Simulation summary

When holes in In2O(PO4) in P-1 is calculated with r²SCAN + SOC, the Seebeck coefficient at 600 K and a carrier concentration of 1e+18 cm⁻³ is 772 uV/K, the Seebeck coefficient at 600 K and a carrier concentration of 1e+19 cm⁻³ is 574 uV/K, the Seebeck coefficient at 600 K and a carrier concentration of 1e+20 cm⁻³ is 376 uV/K and the Seebeck coefficient at 600 K and a carrier concentration of 1e+21 cm⁻³ is 180 uV/K. When TaRh2 in Pnma (300 K) is calculated with r2SCAN meta-GGA (remark: metallic, and in good metals electrons carry most of the heat; the lattice part leaves out scattering by electrons, so may be too high), the κL along a is 5.0 W m-1 K-1, the κL,b is 2.9 W m-1 K-1 and the lattice thermal conductivity along the c axis is 3.8 W m-1 K-1. When tilasite (CaMg(AsO4)F) is calculated with r2SCAN meta-GGA, the heat capacity per unit mass at constant volume and 298 K is 0.669 J/(g K). When MnAl12 in Im-3 is calculated with r2SCAN meta-GGA, the computed energy gap is 0.00 eV.